DFT results

crystal; system; theory; remark; shift of the vacuum level from the unmodified surface (against the potential deep in the slab) [eV]
initially bare α-quartz SiO2(0001), closed by siloxane bridges, after replacing 1.4 O per nm² by S; 1.44 nm² cell; r2SCAN+rVV10; -; -0.04
GaN(10-10):F,H (one F per top Ga, one H per top N) + 8.1 HF nm⁻²; 0.99 nm² cell; rev-vdW-DF2//r2SCAN+rVV10; a rebuilt layer, which a real surface needn't reach; 0.47